Simulation summary

When CoAu8 [I4/mmm] is calculated with r2SCAN meta-GGA, the Bader volume averaged over Co sites is 11.4 Å³ and the Bader volume averaged over Au sites is 17.7 Å³.
When Pd2PtTe4 [C2/m] is calculated with r2SCAN meta-GGA, the principal EFG component V_zz at the Pt site is -1.43 ×10²¹ V/m² and the quadrupole asymmetry parameter for platinum is 0.30.
When hafnium diphosphide (HfP2) [Pnma] is calculated with HSE06 + spin-orbit coupling, the S_undoped(300 K) with DOS scattering is -6 uV/K, the S_undoped(600 K) with DOS scattering is -3 uV/K and the S_undoped(900 K) with DOS scattering is 6 uV/K.
When Pd4Pt4Au [I4/mmm] is calculated with r2SCAN meta-GGA, the principal EFG component V_zz at the Pt site is 0.20 ×10²¹ V/m² and the quadrupole asymmetry parameter for platinum is 0.72.
When Ba2Pt2In [C2/c] is calculated with r2SCAN meta-GGA, the lowest plasmon energy ħω_pl is 9.60 eV and the hyperbolic spectral bandwidth Δ(ħω) is 0.00 eV.
We ran r2SCAN meta-GGA on Hf3O3N2 [Cmcm] and found that its electron polaron effective mass is 2.5 m_e.
We ran r2SCAN + spin-orbit coupling on Fr2MnF4 [I4/mmm] and found that its orbital moment μ_L of Mn for spins parallel to the c axis is 0.002 Bohr magnetons and its Mn orbital magnetic moment (spin quantization axis along [110]) is 0.002 Bohr magnetons.
When negative charge carriers (e⁻) in Bi6GeTe10 [R-3m] is calculated with r2SCAN + spin-orbit coupling (remark: The undoped crystal's own electrons and holes change the coefficient by 10 μV/K or more up to 10¹⁹ per cm³ at 300 K, up to 10¹⁹ at 600 K and up to 10²⁰ at 900 K, and the second set's often at heavier doping and lower temperature too. Those values hang on the gap, and on giving electrons and holes the same relaxation time. r2SCAN usually makes a gap too narrow. HSE06 gives these bands a gap of 0.02 eV), the maximum PF/τ at room temperature is 3.4 ×10¹⁰ W/(m K² s).
When interstitial Zr in BaZrO3 [R-3c] (in the growth that favours it most) is calculated with r2SCAN with HSE06 band edges, the formation energy (E_F = E_g/2) is 0.30 eV.
We ran r2SCAN + spin-orbit coupling on La2FeRu3 [R-3m] and found that its magneto-crystalline anisotropy energy density K_MCA is 1.13 MJ/m³, its magnetic anisotropy ΔE is 0.79 meV per magnetic atom, its anisotropy field is 7.0 T, its κ (magnetic hardness) is 2.95 and its theoretical maximum energy product is 32 kJ/m³.
When V3Cr3Mn2 [Pmmm] is calculated with r2SCAN + spin-orbit coupling, the Mn orbital moment for magnetization along the b axis is 0.011 Bohr magnetons and the orbital moment μ_L of Mn for spins parallel to the c axis is 0.010 Bohr magnetons.
We ran r2SCAN+rVV10 on C4H14Cl4HgN2 [P21/c] and found that its principal EFG component V_zz at the Hg site is -26.9 ×10²¹ V/m² and its quadrupole asymmetry parameter for mercury is 0.18.
We ran r2SCAN + spin-orbit coupling on ZnV2S4 [Ima2] and found that its magneto-crystalline anisotropy energy density K_MCA is 0.039 MJ/m³ and its magnetic anisotropy ΔE is 0.015 meV per magnetic atom.
When FeRhI6 [P-31m] is calculated with r2SCAN + spin-orbit coupling, the orbital moment μ_L of Fe for spins parallel to the c axis is 0.177 Bohr magnetons, the orbital moment μ_L of I for spins parallel to the c axis is 0.017 Bohr magnetons, the Fe orbital magnetic moment (spin quantization axis along [210]) is 0.089 Bohr magnetons and the I orbital magnetic moment (spin quantization axis along [210]) is 0.019 Bohr magnetons.
When CrNi5 [P-62m] is calculated with r2SCAN + spin-orbit coupling, the magneto-crystalline anisotropy energy density K_MCA is 0.16 MJ/m³, the magnetic anisotropy ΔE is 0.016 meV per magnetic atom, the anisotropy field is 0.40 T, the κ (magnetic hardness) is 0.45 and the theoretical maximum energy product is 191 kJ/m³.
We ran r2SCAN + spin-orbit coupling on ScMgHfFe [P4mm] and found that its orbital moment μ_L of Hf for spins parallel to the c axis is -0.028 Bohr magnetons, its m_orb(Hf) for M ∥ a is -0.022 Bohr magnetons and its m_orb(Fe) for M ∥ a is 0.028 Bohr magnetons.